RPBE//rev-vdW-DF2 predicts that the loss of one H atom from adsorbed CH3CHCHCH2 to the Rh(100) surface, leaving CH2CHCHCH2* and H* has an intrinsic activation energy of the surface step, from the adsorbed reactant of 0.46 eV.